At the DFT-PBE level, TiNbSi2 [Immm] shows a lattice constant a of 3.573 Å, a lattice constant b of 4.542 Å, a lattice constant c of 7.538 Å, a density of 5.346 g/cm³, a mean distance to the nearest neighbour of 2.585 Å and a mean distance from Ti to its 12 nearest neighbours of 2.812 Å.

At the DFT-PBE level, CoNiCu2 [P4mm] shows a lattice constant a of 2.520 Å, a lattice constant c of 7.191 Å, a density of 8.895 g/cm³, a mean distance to the nearest neighbour of 2.482 Å and a mean distance from Ni to its 12 nearest neighbours of 2.504 Å.

According to rev-vdW-DF2, a sheet of GeSb2Se4 (two layers, parallel, Se over Se) has a lattice constant a of 3.991 Å, a mean distance to the nearest neighbour of 2.786 Å, a height between the outermost atoms of 24.61 Å and a spacing of the two layers' centres of 14.10 Å.

According to DFT-PBEsol, HgGeN2 [P3m1] has a lattice constant a of 3.272 Å, a lattice constant c of 5.923 Å, a density of 9.110 g/cm³ and a mean distance to the nearest neighbour of 1.943 Å.

At the PBE+D3(BJ) level, a two-dimensional structure of Bi2SSe2 (2L, θ = 180°, Se atop Bi) shows a lattice constant a of 4.075 Å, a mean distance to the nearest neighbour of 2.873 Å, a height between the outermost atoms of 16.39 Å and a spacing of the two layers' centres of 9.541 Å.

According to rev-vdW-DF2, a two-dimensional structure of MoTe2 (bilayer, parallel stacking, Te over Te) has a lattice constant a of 3.544 Å, a mean distance to the nearest neighbour of 2.736 Å, a height between the outermost atoms of 11.46 Å and a spacing of the two layers' centres of 7.830 Å.

According to PBE+D3(BJ), a sheet of CdInAlS4 has a lattice constant a of 3.834 Å, a mean distance to the nearest neighbour of 2.376 Å and a height between the outermost atoms of 9.505 Å.

At the PBE+D3(BJ) level, a sheet of PtSe2 (two layers, parallel, Se over Pt) shows a lattice constant a of 3.705 Å, a mean distance to the nearest neighbour of 2.516 Å, a height between the outermost atoms of 8.228 Å and a spacing of the two layers' centres of 5.572 Å.

According to PBE+D3(BJ), a two-dimensional structure of InGaSTe (two monolayers in the same orientation, sulfur above gallium) has a lattice constant a of 3.988 Å, a mean distance to the nearest neighbour of 2.600 Å, a height between the outermost atoms of 13.21 Å and a spacing of the two layers' centres of 8.136 Å.

In the lab, GaP (F-43m) shows a = 5.451 Å (zincblende, 300 K) and a density of 4.1297 g/cm³ (single crystal, 300 K). At the DFT-PBE level, zinc-blende GaP [F-43m] shows a lattice constant a of 5.510 Å, a density of 3.998 g/cm³, a mean distance to the nearest neighbour of 2.386 Å and a mean distance from Ga to its 4 nearest neighbours of 2.386 Å.

According to DFT-PBEsol, ordered Hf0.5Zr0.5N [C2/m] has a lattice constant a of 10.60 Å, a lattice constant b of 3.199 Å, a lattice constant c of 5.549 Å, a density of 10.67 g/cm³, a mean distance to the nearest neighbour of 2.248 Å and a β of the conventional cell of 100.1 °.

According to PBE+D3(BJ), TiMoS4 [P-6m2] has a lattice constant a of 3.217 Å, a lattice constant c of 11.87 Å, a density of 4.246 g/cm³, a mean distance to the nearest neighbour of 2.408 Å and a mean distance from S to its 3 nearest neighbours of 2.408 Å.

Experiment gives AgAlSe2 (I-42d) a = 5.968, c = 10.77 Å (chalcopyrite, 298 K) and a density of 5.07 g/cm³ (chalcopyrite, X-ray). According to DFT-PBEsol, chalcopyrite AgAlSe2 has a lattice constant a of 5.908 Å, a lattice constant c of 11.04 Å, a density of 5.049 g/cm³, a mean distance to the nearest neighbour of 2.455 Å and a mean distance from Se to its 4 nearest neighbours of 2.507 Å.

At the r²SCAN+D3(BJ) level, a two-dimensional structure of InTe (bilayer, parallel stacking, Te over Te) shows a lattice constant a of 4.308 Å, a mean distance to the nearest neighbour of 2.813 Å, a height between the outermost atoms of 15.33 Å and a spacing of the two layers' centres of 9.789 Å.

According to DFT-PBEsol, FeCoNi [I4mm] has a lattice constant a of 2.451 Å, a lattice constant c of 10.63 Å, a density of 9.019 g/cm³, a mean distance to the nearest neighbour of 2.449 Å and a mean distance from Ni to its 12 nearest neighbours of 2.464 Å.

At the DFT-PBEsol level, Al2SbBi [P-4m2] shows a lattice constant a of 4.424 Å, a lattice constant c of 6.253 Å, a density of 5.219 g/cm³, a mean distance to the nearest neighbour of 2.698 Å and a mean distance from Sb to its 4 nearest neighbours of 2.686 Å.